[PBE+D3(BJ)] ZrSn3S4Se4 [P3m1]: theoretical smallest direct gap = 0.838 eV
[GGA-PBEsol] SnGeSiN4 [No. 8]: volume = 10.4 Å³ per atom